DFT results

compound & symmetry & case & method & remark & result \\
\hline
cubic Ge & Fd$\bar{3}$m, #227 & vanadium at a substitutional germanium site at the extrinsic stacking fault on the (111) plane, defect charge of +1 & HSE06 on r2SCAN geometries (VASP) & not checked against measurements; the cell has little or no gap; the charge may not stay on the guest & segregation energy at the site closest to the fault plane (negative = bound) -0.010 eV; segregation energy at the lowest-energy site near the fault (negative = bound) -0.022 eV \\
cubic Ir & Fm$\bar{3}$m, #225 & Ir vacancy at the intrinsic stacking fault on (111) & RPBE on r2SCAN geometries & not checked against measurements & segregation energy at the site closest to the fault plane (negative = bound) -0.382 eV \\
GaN & P63mc & interstitial Li at the prismatic stacking fault on (11-20), with a shift of 1/2[1-101], charge +1 & PBEsol on r2SCAN geometries & not checked against measurements & ΔE$_{seg}$, most favourable site in the fault, negative values favouring segregation -0.882 eV \\
Cu & Fm-3m & Co on Cu's site at the extrinsic stacking fault on (111) & r2SCAN & not checked against measurements & segregation energy at the site closest to the fault plane (negative = bound) 0.005 eV; segregation energy at the lowest-energy site near the fault (negative = bound) 0.002 eV \\
cubic Rh & Fm$\bar{3}$m, #225 & Ni_Rh at the unstable stacking fault along the 1/6[11$\bar{2}$] slip path on (111) & RPBE on r2SCAN geometries & not checked against measurements; this method finds another magnetic state & segregation energy at the site closest to the fault plane (negative = bound) -0.079 eV \\
Ti in place of one Co atom 0.9 Å below the Co/Si-terminated CoSi(100) surface & - & - & r2SCAN+rVV10 on rescaled rev-vdW-DF2 geometries & the same calculation in rev-vdW-DF2 missed its lab check on pure metals; the slab may have a lower magnetic state & energy of segregation from the corresponding site 4.3 Å deep to this site (negative if favorable) -1.63 eV \\
hexagonal SiC & P6$_{3}$mc, #186 & substitutional Al on the Si site at the (4,4) quadruple Shockley stacking fault on the (0001) plane, 4H polytype, Zhdanov notation read towards the Si face, charge state -1 & PBEsol on rescaled r2SCAN geometries (VASP) & not checked against measurements; uncertain by about 0.01 eV from the potential step across the fault & segregation energy (on the site nearest the fault plane, negative if bound, from the bulk's hexagonal site, from the side of the polar fault on which the guest's energy is lower) 0.131 eV \\
cubic GaSb & F$\bar{4}$3m, #216 & interstitial Cu atom at a coherent twin interface on the (111) plane, ortho-twin, in the +1 charge state & HSE06 on r2SCAN geometries & not checked against measurements & minimum segregation energy over sites in the planar fault, for the side of the polar fault on which the defect has the lower energy, negative if bound to the fault -0.030 eV \\
hexagonal Ru & P6$_{3}$/mmc, #194 & V substituting for Ru at the unstable stacking fault for 1/3[$\bar{1}$2$\bar{1}$0] slip on (10$\bar{1}$0) & PBEsol on r2SCAN geometries & not checked against measurements; the reference site may not be converged & segregation energy at the site closest to the fault plane (negative = bound) -0.132 eV; segregation energy at the lowest-energy site near the fault (negative = bound) -0.252 eV \\
cubic IrAl & Pm$\bar{3}$m, #221 & Si substituting for Al at the (110) antiphase boundary, R = 1/2[1$\bar{1}$1], after in-plane sliding away from the ideal structure & r2SCAN & not checked against measurements; the reference site may not be converged & segregation energy at the site closest to the fault plane (negative = bound) -0.994 eV \\
cubic RuAl & Pm$\bar{3}$m, #221 & Pt substituting for Al at the (110) antiphase boundary, R = 1/2[1$\bar{1}$1], after in-plane sliding away from the ideal structure & RPBE on r2SCAN geometries & not checked against measurements & segregation energy at the site closest to the fault plane (negative = bound) -0.422 eV \\
Ni-terminated δ-Ni$_{2}$Si(100) with C substituted for one first-layer Ni atom & - & unit cell with b < a < c, C leaves the site during geometry optimization & r2SCAN+rVV10 on rescaled rev-vdW-DF2 geometries & the same calculation in rev-vdW-DF2 missed its lab check on pure metals & energy of segregation from the corresponding site 4.4 Å deep to this site (negative if favorable) -1.90 eV \\
cubic Mo & Im$\bar{3}$m, #229 & Be_Mo at the unstable stacking fault along the 1/2[11$\bar{1}$] slip path on (112) & PBEsol on r2SCAN geometries & not checked against measurements & segregation energy at the site closest to the fault plane (negative = bound) -0.696 eV \\
GaP & F-43m & Mg on Ga's site at the antiphase boundary on (110), after sliding sideways from the ideal structure, charge -1 & PBEsol on rescaled r2SCAN geometries (VASP) & not checked against measurements; the reference site may not be converged & segregation energy at the site closest to the fault plane (negative = bound) 0.532 eV; segregation energy at the lowest-energy site near the fault (negative = bound) -0.145 eV \\
cubic Pt & Fm$\bar{3}$m, #225 & Mg substituting for Pt at an intrinsic stacking fault (ISF) on (111) & r2SCAN & not checked against measurements & segregation energy at the site closest to the fault plane (negative = bound) -0.016 eV; segregation energy at the lowest-energy site near the fault (negative = bound) -0.073 eV \\
cubic AlP & F$\bar{4}$3m, #216 & Sc substituting for Al at an intrinsic stacking fault (ISF) on (111), defect charge of 0 & PBEsol on rescaled r2SCAN geometries (VASP) & not checked against measurements & segregation energy at the site closest to the fault plane (negative = bound) -0.071 eV \\